| Crystal | Symmetry | Case | Functional | Result |
|---|---|---|---|---|
| Sr$_{2}$LaTaO$_{6}$ | C2/m | -1% biaxial strain in the (001) plane | PBEsol | mean electron effective mass 0.74 m_e |
| InPbIO6 | P312 | - | r2SCAN | density 6.726 g/cm³; mean distance to the nearest neighbour 1.996 Å; lattice constant a 5.435 Å; lattice constant c 5.259 Å; mean distance from the In site to its 6 nearest neighbours 2.168 Å |